We ran r2SCAN meta-GGA on SrPt$_2$SnSb [No. 11] and found that its hyperbolic bandwidth is 0.00 eV and its mean imaginary dielectric constant ε₂ due to interband transitions at wavelengths of 800 to 2500 nm is 26.